First-principles data

[LAK] ZrSiS(100) in P4/nmm, 10.5 Å film: vacuum work function = 4.46 eV
[DFT-PBEsol] CuPt-ordered InAlP₂(112̄0) in R3m, 6.0 Å film: specific surface energy = 0.85 J m⁻²
[DFT-r2SCAN] Re₃MoO₁₂ in P4/mmm, neutral rhenium self-interstitial, 32-atom cell (remark: doubtful): DOS within ~0.4 eV of E_F = 0.228 states/eV per atom
[DFT-PBE] GeSiC₂ in P3m1, neutral hydrogen interstitial, 36-atom cell, from the pure elements (remark: doubtful: it includes the strain energy of another functional's geometry): E_form = 3.35 eV
[DFT-PBEsol] InAl₅As₆ in P3̄m1, phosphorus at the arsenic position (site 2 of 3), 1 in 18: DOS within ~0.4 eV of E_F = 0.300 states/eV per atom
[DFT-r2SCAN] HfNbC2 in R-3m, Zr substituting for Nb, 1 in 7: a-axis length = 3.227 Å, lattice constant c = 15.85 Å, mean dopant-site bond length (CN = 6) = 2.303 Å, relative change in mean atomic volume = 1.096 %
[DFT-PBEsol] wurtzite BeTe in P6₃mc, neutral beryllium-site vacancy, 48-atom cell, Be-rich: E_form = 2.12 eV
[DFT-PBEsol] TiNbGe₂ in Cmmm: average volume per atom = 16.0 Å^3/atom
[PBEsol+D3(BJ)] BaCl₂, slab cut parallel to the (110) plane, about 10 Å thick, with Pb for the outermost Ba: electron affinity = 3.36 eV
[rVV10] Al2B12CN13 in P1, middle pair (remark: doubtful: the reference from which the result counts may be unsound): defect–defect interaction energy (negative if attractive) = -0.612 eV
[DFT-r2SCAN] TiNiSi₂(100) in Pmn2₁, 7.6 Å film (remark: doubtful: it includes the strain energy of another functional's geometry): specific surface energy = 1.49 J m⁻²
[PET-OMat-S (machine-learned potential)] AlTaO₄(110) in C2/m, 10.9 Å film: specific surface energy = 0.87 J m⁻²
[DFT-PBEsol] MgSiO₃(100) in C2/m, 15.5 Å film: electron affinity = 3.29 eV
[DFT-r2SCAN] ZnSb₂O₄ in P4₂/mbc, aluminum at the zinc position, 1 in 4 (remark: doubtful): cell spin magnetic moment = 0.278 μ_B, max. atomic spin moment m_s = 0.005 μ_B
[rev-vdW-DF2] HfNbCN in R3m: DOS within ~0.4 eV of E_F = 0.327 states/eV per atom
[DFT-PBEsol] rutile-type CoF₂, neutral lithium interstitial, under -1.6% of biaxial strain in the (001) plane, 24-atom cell, F-rich: E_form = -1.38 eV
[DFT-PBE] Ga₂Al₃P₂As₃ in Cm: average volume per atom = 22.5 Å^3/atom
[MACE-MPA-0 (machine-learned potential)] SnGeTi2O8 in Pmmm: ΔH_f = -2.46 eV per atom
[DFT-PBEsol] In₄GaSb₅ in Cm, cadmium at the indium position (site 3 of 4), 1 in 12: substitutional energy = 0.48 eV
[DFT-PBE] GaAlO₃ in R3c, cadmium at the gallium position, 1 in 8: substitutional energy = 4.25 eV
[DFT-PBEsol] Ti₇WC₄ in R3m, boron at the carbon position (next to 6 Ti), 1 in 8: substitutional energy = 1.30 eV
[AM05] ZnSiO₃ in Imm2, neutral oxygen-site vacancy (site 3 of 4), 30-atom cell, from the pure elements (remark: doubtful: it includes the strain energy of another functional's geometry): E_form = 6.33 eV
[r2SCAN+rVV10] InGaSeTe in R3m, freestanding sheet, 1 layer: computed E_g = 0.80 eV
[LAK] LaB₆ in Pm3̄m, neodymium at the lanthanum position, 1 in 4: DOS within ~0.4 eV of E_F = 0.124 states/eV per atom
[optB88-vdW] Ti₂NP in R3̄m (remark: doubtful: the average over energy may be far from the value at the Fermi level itself, and can even change the other way): DOS within ~0.4 eV of E_F = 0.458 states/eV per atom
[PBE+D3(BJ)] Nb₃VSe₄Te₄ in P3m1: a-axis length = 3.500 Å, lattice constant c = 25.33 Å
[DFT-HSE06] In₄PSb₃ in Pmm2, neutral antimony-site vacancy (site 2 of 2), 32-atom cell: cell spin magnetic moment = 1 μ_B, max. atomic spin moment m_s = 0.042 μ_B
[DFT-PBE] Pt₂SSe₃ in Pm: DOS within ~0.4 eV of E_F = 0.211 states/eV per atom
[PET-OMAD-S (machine-learned potential)] α-Pt₂Si (remark: doubtful): B_0 = 222 GPa
[SCAN] LaTiO₃ in R3̄c (remark: doubtful: it includes the strain energy of another functional's geometry): ΔH_f = -3.59 eV per atom
[HSE06@PBE] CdZnS2 in P3m1, neutral Zn-on-Cd antisite (site 3 of 3), 36-atom cell: computed widest DOS gap near the Fermi level E_F = 2.389 eV, computed energy gap between occupied and unoccupied states = 2.389 eV
[vdW-DF-cx] FeNiB(010) in Ima2, 10.0 Å film: DOS within ~0.2 eV of E_F = 0.788 states/eV per atom, spin polarization near the Fermi level = -45.55 %, max. atomic spin moment m_s = 2.794 μ_B